Within harmonic transition-state theory on r²SCAN+rVV10//rev-vdW-DF2, the copper–ligand dissociation step Cu(CH$_{3}$C(O)CHC(CH$_{2}$)O)* → Cu* + CH$_{3}$C(O)CHC(CH$_{2}$)O* on the Al/Cu-terminated θ-CuAl$_{2}$(101) slab (remark: the same calculation in rev-vdW-DF2 missed its lab check on barriers; no saddle, as the path falls straight to the products) is found to have a decadic logarithm of the forward rate coefficient in s⁻¹ at 200 °C of 12.9, a decadic logarithm of the forward rate coefficient in s⁻¹ at 300 °C of 12.9, a decadic logarithm of the forward rate coefficient in s⁻¹ at 400 °C of 12.8 and a lg(k$_{rev}$/s⁻¹) at 300 °C, site-normalised, unit coverages of 9.1. Within harmonic transition-state theory on r²SCAN+rVV10//rev-vdW-DF2, the reaction NH2NH* → NHNH* + H* on Ir(100) (remark: the same calculation in rev-vdW-DF2 missed its lab check on barriers) is found to have a decadic logarithm of the forward rate coefficient in s⁻¹ at 200 °C of 7.3, a decadic logarithm of the forward rate coefficient in s⁻¹ at 300 °C of 8.4, a decadic logarithm of the forward rate coefficient in s⁻¹ at 400 °C of 9.1 and a lg(k$_{rev}$/s⁻¹) at 300 °C, site-normalised, unit coverages of -1.2.